Computed values

HISS gives interstitial H in non-crystalline In-Ga oxide of metal ratio In:Ga = 1:2 (180-atom sample no. 8, Fermi level at the conduction band minimum, against ½H2) (remark: a learned potential made the glass; the activation energy is too high, to judge by measurements) an E_f + E_m (lowest formation energy, long-range migration barrier), q = +1 of 0.96 eV.
r²SCAN predicts that interstitial H in non-crystalline In-Zn oxide of metal ratio In:Zn = 2:1 (168-atom sample no. 1, Fermi level at the conduction band minimum, against ½H2) (remark: a learned potential made the glass; the activation energy is too high, to judge by measurements) has an E_f + E_m (lowest formation energy, long-range migration barrier), q = +1 of -0.38 eV.
HISS gives interstitial H in amorphous In-Ga-Sn oxide (In:Ga:Sn = 4:1:1) (155-atom sample no. 1, Fermi level at the conduction band minimum, against ½H2) (remark: a learned potential made the glass; the activation energy is too high, to judge by measurements on In-Ga-Zn oxides) an E_f + E_m (lowest formation energy, long-range migration barrier), q = +1 of 0.28 eV.
r²SCAN predicts that amorphous indium gallium zinc oxide (In:Ga:Zn = 1:4:1 in atomic ratio) with interstitial hydrogen (174-atom sample no. 5, Fermi level at the conduction band minimum, against ½H2) (remark: a learned potential made the glass; the activation energy is too high, to judge by measurements) has an E_f + E_m (lowest formation energy, long-range migration barrier), q = +1 of 0.38 eV.
DD-PBE0 predicts that interstitial H in non-crystalline In-Zn oxide of metal ratio In:Zn = 5:1 (174-atom sample no. 4, Fermi level at the conduction band minimum, against ½H2) (remark: a learned potential made the glass; the activation energy is too high, to judge by measurements) has an E_f + E_m (lowest formation energy, long-range migration barrier), q = +1 of -0.04 eV.
HSE06 (relaxed in HSE06) predicts that amorphous indium gallium zinc oxide (In:Ga:Zn = 4:1:1 in atomic ratio) with interstitial hydrogen (mean over samples, Fermi level at the conduction band minimum, against ½H2) (remark: a learned potential made the glass; the activation energy is too high, to judge by measurements) has an E_f + E_m (lowest formation energy, long-range migration barrier), q = +1 of -0.06 eV.
DD-PBE0 gives amorphous indium gallium zinc oxide (In:Ga:Zn = 1:1:2 in atomic ratio) with interstitial hydrogen (162-atom sample no. 4, Fermi level at the conduction band minimum, against ½H2) (remark: a learned potential made the glass; the activation energy is too high, to judge by measurements) an E_f + E_m (lowest formation energy, long-range migration barrier), q = +1 of 0.57 eV.
DD-PBE0 predicts that interstitial H in amorphous In-Si-Zn oxide (In:Si:Zn = 3:1:2) (145-atom sample no. 5, Fermi level at the conduction band minimum, against ½H2) (remark: a learned potential made the glass; the activation energy is too high, to judge by measurements on In-Ga-Zn oxides) has an E_f + E_m (lowest formation energy, long-range migration barrier), q = +1 of 0.57 eV.
r²SCAN predicts that amorphous indium gallium zinc oxide (In:Ga:Zn = 5:1:6 in atomic ratio) with interstitial hydrogen (mean over samples, Fermi level at the conduction band minimum, against ½H2) (remark: a learned potential made the glass; the activation energy is too high, to judge by measurements) has an E_f + E_m (lowest formation energy, long-range migration barrier), q = +1 of -0.25 eV.
HSE predicts that interstitial H in non-crystalline In-W oxide of metal ratio In:W = 14:1 (mean over samples, Fermi level at the conduction band minimum, against ½H2) (remark: a learned potential made the glass; the activation energy is too high, to judge by measurements on In-Ga-Zn oxides) has an E_f + E_m (lowest formation energy, long-range migration barrier), q = +1 of -0.16 eV.
r²SCAN predicts that interstitial H in non-crystalline In-Si oxide of metal ratio In:Si = 5:1 (155-atom sample no. 5, Fermi level at the conduction band minimum, against ½H2) (remark: a learned potential made the glass; the activation energy is too high, to judge by measurements on In-Ga-Zn oxides) has an E_f + E_m (lowest formation energy, long-range migration barrier), q = +1 of -0.11 eV.
HSE predicts that interstitial H in amorphous In-Zn oxide (In:Zn = 1:2) (156-atom sample no. 4, Fermi level at the conduction band minimum, against ½H2) (remark: a learned potential made the glass; the activation energy is too high, to judge by measurements) has an E_f + E_m (lowest formation energy, long-range migration barrier), q = +1 of -0.05 eV.
r²SCAN gives interstitial H in non-crystalline In-Sn oxide of metal ratio In:Sn = 9:1 (153-atom sample no. 6, Fermi level at the conduction band minimum, against ½H2) (remark: a learned potential made the glass; the activation energy is too high, to judge by measurements on In-Ga-Zn oxides) an E_f + E_m (lowest formation energy, long-range migration barrier), q = +1 of -0.57 eV.
r²SCAN predicts that amorphous indium tungsten zinc oxide (In:W:Zn = 3:1:2 in atomic ratio) with interstitial hydrogen (155-atom sample no. 5, Fermi level at the conduction band minimum, against ½H2) (remark: a learned potential made the glass; the activation energy is too high, to judge by measurements on In-Ga-Zn oxides) has an E_f + E_m (lowest formation energy, long-range migration barrier), q = +1 of 0.48 eV.